[r2SCAN meta-GGA] Al3BAs2P2 (Cm): computed E_gap = 1.27 eV
[HSE06 hybrid DFT] IrLaSbO (P4/nmm), (100) surface plane, 6.3-Å-thick slab: workfunction = 3.57 eV